With r2SCAN+rVV10, we obtain for a surface Ta atom (bonded to 6 O; 3.8 Å below the adsorbate-free surface's top heavy atom) beside intact adsorbed MoO2Cl2 on amorphous Ta2O5 with 4.7 OH per nm² (coverage 0.79 per nm²) (remark: one small patch, and a learned potential made the glass; the surface is metastable, as it has a lower form) a length of the shortest tantalum–oxygen bond of 1.86 Å and a largest bonded Ta–O distance of 2.42 Å.